Computed values

- trigonal C1 N2 Nb2 V1 (P3̄m1), using the TaNb₂CN₂ cell parameters: DFT (r2SCAN) magnetic moment per atom 0.4 μ_B/atom
- hexagonal Cu1 F6 Mo1 (P6₃/mmc): hybrid DFT (HSE06) magnetic moment per atom 0.1 μ_B/atom
- orthorhombic Co1 Ga2 O6 (Pnnm), ferromagnetic: HSEsol magnetic moment per atom 0.3 μ_B/atom
- tetragonal Co3 Ni1 Pd2 Pt2 (I4̄m2): DFT-PBEsol magnetic moment per atom 1.0 μ_B/atom
- tetragonal Be1 Mn1 Se2 (P4̄m2), spin spiral with a rotation angle of 120°: PBEsol+U magnetic moment per atom 0.0 μ_B/atom
- orthorhombic Mn1 Pd5 (Amm2), +1.5% strain along the [100] axis, no transverse cell relaxation: DFT-PBEsol magnetic moment per atom 0.0 μ_B/atom
- tetragonal Co4 Cu1 Mn1 Sn2 (P4/mmm), biaxially strained by +1.5% in the (001) plane, cell otherwise fixed: DFT (r2SCAN) (remark: doubtful: it relaxed to a cell whose proportions differ from the given one's by over 8%) magnetic moment per atom 1.0 μ_B/atom
- hexagonal Cr1 O2 Sn1 (P6₃/mmc), up-down-up-down spin configuration: r²SCAN+SOC magnetic moment per atom 0.0 μ_B/atom
- tetragonal Au2 In1 Ti3 (P4/mmm), at 4 GPa: DFT-PBEsol (remark: doubtful) magnetic moment per atom 0.0 μ_B/atom
- Fe3Pt2Ni (C2/m), at 9 GPa: HSE12s magnetic moment per atom 1.9 μ_B/atom
- cubic Ba1 S3 V1 (Pm3̄m): rev-vdW-DF2 (remark: doubtful) magnetic moment per atom 0.1 μ_B/atom
- spinel Ni₂GeO₄, -1.5% uniaxial strain parallel to [110]: DFT (r2SCAN) magnetic moment per atom 0.6 μ_B/atom
- tetragonal Cu3 Ti2 (I4/mmm), +2.25% shear deformation between [001] and [100]: hybrid DFT (HSE06) magnetic moment per atom 0.3 μ_B/atom
- tetragonal Co1 P2 U1 (I4/mmm): DFT (r2SCAN) magnetic moment per atom 0.5 μ_B/atom
- Fe5Co6Ga (Cmmm), +0.75% shear strain between [001] and [010]: HSEsol magnetic moment per atom 2.1 μ_B/atom
- triclinic C₆H₆Cl₆FeO₉Ru₂ (P1̄), at 0.5 GPa: hybrid DFT (HSE06) magnetic moment per atom 0.1 μ_B/atom
- hexagonal Co1 Ni3 (P6₃/mmc), biaxially strained by +2.4% in the (0001) plane: hybrid DFT (HSE06) (remark: doubtful: the cells may be in different spin or electronic states, so their differences needn't come from the stated change) magnetic moment per atom 1.1 μ_B/atom [measured: unstrained Co1 Ni3 (Fm-3m): saturation moment per atom = 0.9 μB (extrapolated to 0 K and infinite field, magnetic induction)]
- 2H-CsNiF₃, ferromagnetic: PBEsol+U magnetic moment per atom 0.4 μ_B/atom [measured: CsNiF3 (phase not stated): saturation moment per atom = 0.12 μB (4.2 K, not the form ordering near 2.7 K)]
- cubic Co1 V1 (Pm3̄m), -1% uniaxial strain parallel to [110]: LAK magnetic moment per atom 1.0 μ_B/atom
- tetragonal F1 O1 Ti1 (P4₁2₁2): DFT (r2SCAN) magnetic moment per atom 0.3 μ_B/atom
- tetragonal Fe1 Ir1 Ti2 (P4/mmm): r²SCAN+SOC magnetic moment per atom 0.2 μ_B/atom
- IrPt4Ag3 (P3m1): DFT-PBEsol magnetic moment per atom 0.0 μ_B/atom
- GdNiO2 (P4/mmm), at 4 GPa: hybrid DFT (HSE06) magnetic moment per atom 2.0 μ_B/atom
- tetragonal Co2 Fe2 Ga2 Ni1 Rh1 (P4̄m2): DFT (r2SCAN) magnetic moment per atom 1.3 μ_B/atom